Computed values

When the surface reaction Al(CH<sub>3</sub>)<sub>2</sub>ClF* + IrF<sub>5</sub>* ⟶ Ir(CH<sub>3</sub>)F<sub>5</sub>* + Al(CH<sub>3</sub>)ClF* on the Al/Ir-terminated IrAl(110) slab is calculated with rev-vdW-DF2 (remark: this method puts whole depositions too far uphill), the energy of reaction with all species adsorbed separately is 0.61 eV.

When Hf<sub>0.5</sub>Zr<sub>0.5</sub>O<sub>2</sub>:Al (12.5 cat%) in the monoclinic P21/c phase with compensating V_O on 3.12% of sites (clamped to the polar phase's (111) plane at +2% biaxial strain, in its own lowest orientation, one quasi-random Hf14Zr14Al4O62 cell) is calculated with HSE06 on r2SCAN+rVV10 geometries (remark: not checked against measurements), the calculated band gap E<sub>g</sub> (counting any defect levels) is 5.05 eV.